compound, space group, case, functional, result
(1 0 0) Rh5TiZn2 surface, I4/mmm, 3.9 Å film, LDA, density of states within about 0.2 eV of the Fermi level 1.379 states/eV per atom
AgCa5, P4/mmm, -, PBEsol, density of states within about 0.2 eV of the Fermi level 1.052 states/eV per atom
(1 0 0) PtSnTe surface, Pca2_1, 13.0 Å film, PBEsol, density of states within about 0.2 eV of the Fermi level 0.406 states/eV per atom
CoIr, P-6m2, -, r²SCAN, density of states within about 0.2 eV of the Fermi level 0.793 states/eV per atom; mean Fermi velocity 4.220 10⁵ m/s; spin polarisation near the Fermi level -30.12 %; largest spin moment on one atom 2.121 μB
(11-20) Al4Co3 surface, R3m, 5.4 Å film, PBEsol, density of states within about 0.2 eV of the Fermi level 0.849 states/eV per atom; spin polarisation near the Fermi level -46.45 %; largest spin moment on one atom 1.560 μB
MnNi3, R-3m, "(0001) surface, 4.0 Å film", HSE06, density of states within about 0.2 eV of the Fermi level 0.349 states/eV per atom; spin polarisation near the Fermi level -11.62 %; largest spin moment on one atom 4.098 μB
MoTa3, Pmma, -, LDA, density of states within about 0.2 eV of the Fermi level 0.929 states/eV per atom
Au8Rh, I4/mmm, -, r2SCAN-L, density of states within about 0.2 eV of the Fermi level 0.489 states/eV per atom
BiLaY, P4/nmm, -, HISS, density of states within about 0.2 eV of the Fermi level 0.602 states/eV per atom
Pt3Ru, -, "(110) thin film, about 10 Å thick ({100} on the underlying cubic axes), with Pd for the outermost Pt", PBEsol, density of states within about 0.2 eV of the Fermi level 1.224 states/eV per atom; spin polarisation near the Fermi level 6.41 %; largest spin moment on one atom 0.541 μB
(10-10) GaHfNi surface, P-62m, 5.9 Å film, r²SCAN, density of states within about 0.2 eV of the Fermi level 0.912 states/eV per atom
(1 1 0) AgAl2Ti surface, P4mm, 4.2 Å film, r2SCAN+SOC, density of states within about 0.2 eV of the Fermi level 0.909 states/eV per atom
(1 0 1) Ba2Zn surface, I4/mcm, 8.2 Å film, r²SCAN, density of states within about 0.2 eV of the Fermi level 1.399 states/eV per atom
(1 0 0) AgCu2Mg surface, I4/mmm, 3.8 Å film, r²SCAN, density of states within about 0.2 eV of the Fermi level 0.414 states/eV per atom
Pt5NiGeSi2, Amm2, "(010) surface, 11.5 Å film", r²SCAN, density of states within about 0.2 eV of the Fermi level 0.245 states/eV per atom
(10-10) Au3Bi5Sb surface, P31m, 17.6 Å film, optPBE-vdW, density of states within about 0.2 eV of the Fermi level 0.513 states/eV per atom